Computed values

| Formula | Space group | Case | Theory | Remark | Result |
|---|---|---|---|---|---|
| La2HfSe5 | Pnma | - | hybrid DFT (HSE06) | - | theoretical band gap 1.42 eV |
| Gd2Ni2Zn | P4/mbm | (100) surface | DFT (r2SCAN) | perhaps lowered by a distortion | surface energy 1.26 J/m² |